Calculated properties

Compound; Space group; System; Functional; Remark; Result; measured
tetragonal Co₂ZrGe₂; I4/mmm, #139; (100) slab, 7.5 Å film; r²SCAN-L; -; density of states within about 0.2 eV of the Fermi level 1.090 states/eV per atom; -
A15 V₃Pt; Pm3̄n, #223; vanadium-site Zr, 1 in 24; PBEsol; -; substitution energy 0.4 eV; -
FeCr2O4; Cmcm; neutral Cr-on-Fe antisite, 42-atom cell; r²SCAN+rVV10; -; "net spin moment of the cell 0.000 μB; largest spin moment on one atom 3.514 μB"; -
tetragonal aluminum; I4/mmm, #139; (110) slab, 22.0 Å film; r²SCAN; doubtful: it includes the strain energy of another functional's geometry; surface energy 1.1 J/m²; Al (Fm-3m): mean surface energy 1.1 J/m² (300 K, approximate)
trigonal WMoCr; P3m1, #156; (112̄0) slab, 8.6 Å film; PET-OMat-S (machine-learned potential); -; surface energy 3.0 J/m²; -
triclinic In₆HgTe₄; P1̄, #2; (110) slab, 12.1 Å film; MS-PBEl; -; density of states within about 0.2 eV of the Fermi level 0.260 states/eV per atom; -
tetragonal BaCuAlSi₂; I4̄m2, #119; -; PET-MAD-S 1.6 (machine-learned potential); -; lowest optical phonon at the zone centre (negative if imaginary) 60.96 cm⁻¹; -
monoclinic PtSbAs; P2₁/c, #14; (001) slab, 6.3 Å film; HISS; -; work function 5.1 eV; -
orthorhombic Mg₃Au₂In; Pmc2₁, #26; In-site Zn, 1 in 4; vdW-DF2; -; density of states within about 0.4 eV of the Fermi level 0.307 states/eV per atom; -
monoclinic Rb₂Te₅; C2/m, #12; (001) slab, 10.2 Å film; PBEsol; -; calculated band gap 0.6 eV; -
trigonal Sc₃Ir₂Ga₃; P31m, #157; Sc-site Lu, 1 in 9; PBEsol; -; substitution energy 0.2 eV; -
monoclinic BeCdHgTe₃; Cm, #8; (010) slab, 6.5 Å film; r²SCAN; -; electron affinity 3.6 eV; -
orthorhombic MoRuAl₄; Cmmm, #65; (010) slab, 8.5 Å film; vdW-DF-cx; doubtful: it includes the strain energy of another functional's geometry; surface energy 1.3 J/m²; -
CdZn6S7; R3m; -; r²SCANh; -; "calculated widest gap near the Fermi level 2.777 eV; calculated gap between filled and empty levels 2.777 eV"; -
monoclinic SiC₃N₄; Pm, #6; -; DD-PBE0; -; calculated band gap 2.8 eV; -
monoclinic Y₂SiMoO₈; C2, #5; neutral interstitial Mo, 24-atom cell; PBEsol; doubtful: it relaxed to a cell whose proportions differ from the given one's by over 8%; "net spin moment of the cell 0.391 μB; largest spin moment on one atom 0.288 μB"; -
Tl3BO3; P63/m; neutral O vacancy, 28-atom cell, from the pure elements; r²SCAN; -; formation energy 5.0 eV; -
Ti2Ga3; P4/m; (110) surface, 8.8 Å film; r²SCAN; -; surface energy 2.1 J/m²; -
Cs2SiF6; Fm-3m; -; LDA; -; "calculated widest gap near the Fermi level 6.957 eV; calculated gap between filled and empty levels 6.957 eV"; -
IrCo2Ni; P-6m2; (11-20) surface, 5.2 Å film; PBEsol; -; surface energy 2.9 J/m²; -
monoclinic Sc₂AlN₃; C2/m, #12; -; r²SCAN; -; "hole mass (harmonic mean over directions) 0.434 m_e; shear modulus (Hill average) 158.8 GPa; Young's modulus (Hill average) 385.8 GPa; Poisson's ratio (Hill average) 0.215; longitudinal speed of sound in a polycrystal 10.15 km/s; transverse speed of sound in a polycrystal 6.119 km/s"; -
tetragonal Nb₅Mn₄Ru; P4/mmm, #123; (110) slab, 6.5 Å film; PBEsol; -; "mean distance to the nearest neighbour 2.564 Å; distance between the film's outermost nuclei 4.472 Å; shortest distance between two atoms 2.470 Å"; -
trigonal MgPb₂S₃; P3̄m1, #164; (112̄0) slab, 12.0 Å film; HSE06; doubtful: the cells may differ in a second way, such as a distortion that only some of them made, so their differences needn't come from the stated change; calculated band gap 2.2 eV; -
Ba2Cu6P3; P-62m; (10-10) surface, 6.7 Å film; BEEF-vdW; -; density of states within about 0.2 eV of the Fermi level 0.291 states/eV per atom; -
orthorhombic Ti₅NbCo₆; Immm, #71; (001) slab, 11.7 Å film; r²SCAN; -; work function 4.2 eV; -
tetragonal Ta₄CoAl; P4/mcc, #124; (101) slab, 7.8 Å film; HISS; doubtful: it includes the strain energy of another functional's geometry; surface energy 3.0 J/m²; -
monoclinic Y₅Ga₄; C2/m, #12; -; HSE06; -; volume 25 Å³ per atom; -
L12 AuCu₃; Pm3̄m, #221; -; HSE06; -; density of states within about 0.4 eV of the Fermi level 0.219 states/eV per atom; -
hexagonal MgZr₆Bi₂; P6̄2m, #189; (101̄0) slab, 20.2 Å film; HSE06; -; work function 3.4 eV; -
NbRh3; Pm-3m; (311) surface, 7.0 Å film; r²SCAN; -; "mean distance to the nearest neighbour 2.570 Å; distance between the film's outermost nuclei 5.685 Å; shortest distance between two atoms 2.530 Å"; -
monoclinic WMo₃ReS₁₀; Cm, #8; two-dimensional crystal, 1 layer; HSE06+D3(BJ); -; work function 4.2 eV; -
tetragonal Sc₅PtAu₄; P4/mmm, #123; (110) slab, 7.1 Å film; r²SCAN; -; work function 3.6 eV; -